DFT results

Within r2SCAN, tetragonal ScNi2Sb2 (P4/nmm) is found to have a resistivity times mean free path along worst axis of 27.9 ×10⁻¹⁶ Ω m².
Within r2SCAN, tetragonal LaNiPdGa2 (P4/nmm) is found to have a unscreened plasma energy of free electrons of 4.04 eV, a least unscreened plasma energy over polarisations of 2.82 eV, a lowest plasmon of 12.85 eV, a plasmonic quality −ε1/ε2 at 633 nm of 0.38, a sunlight absorbed by an opaque piece of 37 % and a daylight through a 10 nm film of 32 %.